Computed values

C₄N₅Se₃ [P1̄, triclinic]; r2SCAN+D3(BJ)-ATM+SOC (remark: doubtful: it includes the strain energy of another functional's geometry); formation energy: 0.46 eV per atom
Sc₂PtGa [P4/mmm, tetragonal]; DFT (LDA); computed band gap: 0.00 eV
Pt₃Ag₂Cu₂ [C2/m, monoclinic]; PET-OMat-S (machine-learned potential) (remark: without LO-TO splitting); highest zone-center phonon: 185 cm⁻¹
MnPtFe₆ [P6̄m2, hexagonal]; DFT-PBEsol (remark: doubtful); density of states within about 0.2 eV of the Fermi level: 1.065 states/eV per atom; spin polarisation near the Fermi level: 19.07 %; shear modulus (Hill average): 155.8 GPa; Young's modulus (Hill average): 381.3 GPa; elastic constant C11: 446.2 GPa; elastic constant C12: 153.6 GPa
Ti₄Ru₅Al [P4/mmm, tetragonal]; DFT-PBEsol; density of states within about 0.2 eV of the Fermi level: 0.280 states/eV per atom
CaPdPO₆ [P312, trigonal]; DFT-HSE06; formation energy: -1.54 eV per atom
ScBi₂SeS₃Cl [Cm, monoclinic]; MS0; computed smallest direct gap: 2.413 eV
WMoSSe₃ [P2₁/m, monoclinic], at 0.5 gigapascals; rev-vdW-DF2; volume: 19.7 Å³ per atom
AgCu₂In₄ [R3̄m, rhombohedral]; HISS; volume: 21.0 Å³ per atom
La₃InN₂ [P6₃/mmc, hexagonal]; PET-OMat-S (machine-learned potential); elastic constant C44: 19.63 GPa; Poisson's ratio (Hill average): 0.314; longitudinal speed of sound in a polycrystal: 3.942 km/s; transverse speed of sound in a polycrystal: 2.051 km/s; elastic Debye temperature: 239.0 K
Lu4Sc2RhO12 [P1]; r2SCAN+rVV10 (remark: doubtful: it includes the strain energy of another functional's geometry); formation energy: -3.22 eV per atom
NaCaIrH₆ [P4/nmm, tetragonal], (001)-plane biaxial strain: +1.6%; DD-RSH-CAM; computed smallest direct gap: 6.219 eV
BaMgSi [P6₃/mmc, hexagonal]; DFT-r2SCAN; formation energy: -0.38 eV per atom
AgCd2InSe4 [Cm]; DFT-PBEsol; formation energy: -0.45 eV per atom
Zr2PtNiSi2 [R3m]; mBEEF; hole mass (harmonic mean over directions): 0.826 m_e
SnHfMoS6 [P3m1], at 4 GPa; r2SCAN+rVV10; volume: 19.4 Å³ per atom
Sr3HfMn2O9 [P-3m1]; DFT-PBEsol; volume: 11.6 Å³ per atom
CaB2F8 [P-3m1], +0.8% biaxial strain in the (0001) plane; DFT-HSE06; computed smallest direct gap: 10.19 eV
PdGa₂F₈ [C2/m, monoclinic], at 2 gigapascals; SCAN0; computed smallest direct gap: 4.008 eV
CoGeO2 [Cm]; rev-vdW-DF2 (remark: not the ground state); volume: 10.9 Å³ per atom
Cd₂SnGeP₄ [P1, triclinic]; PET-OMat-S+D3(BJ) (machine-learned potential); transverse speed of sound in a polycrystal: 2.472 km/s; elastic Debye temperature: 285.8 K
HfNi₂Si₂ [I4/mmm, tetragonal]; DFT (LDA); volume: 12.9 Å³ per atom
wurtzite-stannite Ag₂HgSnSe₄, +2% [001] uniaxial strain; SOGGA; energy relative to the unstrained cell: 1.916 meV/atom; uniaxial stress, positive in tension: 1.154 GPa
Y₂Sb [P4/nmm, tetragonal]; DFT-PBEsol; volume: 27.2 Å³ per atom